Compound, Symmetry, Theory, Result
CaIrAl₅, P4/mmm, r2SCAN meta-GGA, average Bader charge of Ca 1.17 e; average Bader charge of Ir -5.10 e; average Bader charge of Al 0.79 e
Mn₃Cr₃V₂O₁₆, P1, r2SCAN+U, average Bader charge of Mn 1.98 e; average Bader charge of Cr 1.95 e; average Bader charge of V 2.37 e; average Bader charge of O -1.03 e
Cs2NaNpF6, Fm-3m, r2SCAN+U, average Bader charge of Cs 0.91 e; average Bader charge of Na 0.91 e; average Bader charge of Np 2.28 e; average Bader charge of F -0.84 e
Mo₁₂FeSi₃, Pmmm, r2SCAN meta-GGA, average Bader charge of Mo 0.17 e; average Bader charge of Fe -0.13 e; average Bader charge of Si -0.64 e
Rb₂AgCdF₆, I4/mmm, r2SCAN meta-GGA, average Bader charge of Rb 0.91 e; average Bader charge of Ag 1.25 e; average Bader charge of Cd 1.50 e; average Bader charge of F -0.76 e
CsBa₂US₅, Immm, r2SCAN+rVV10, average Bader charge of Cs 0.83 e; average Bader charge of Ba 1.49 e; average Bader charge of U 2.16 e; average Bader charge of S -1.19 e
TiV₅Mo₄, P4/mmm, r2SCAN meta-GGA, average Bader charge of Ti 0.76 e; average Bader charge of V 0.42 e; average Bader charge of Mo -0.72 e
TiMnIrSi, F4̄3m, r2SCAN meta-GGA, average Bader charge of Ti 1.44 e; average Bader charge of Mn 0.00 e; average Bader charge of Ir -1.81 e; average Bader charge of Si 0.37 e